First-principles data

compound & case & theory & remark & transition level above valence band of amorphous InGaZn4O7 (0/-1) [eV] \\
\hline
O interstitial near the amorphous HfO$_2$/amorphous InGaZn$_4$O$_7$ interface & 4.3 Å into the amorphous HfO2 from interface 1, bonded to 2 Hf + 1 O at charge +2, bonded to 3 Hf at charge -2 & HISS & one site in one model; a metastable level in HSE06; the glass itself may hold the carrier; not converged with the cell's size; the same calculation in HSE06 missed its lab check & 3.07 \\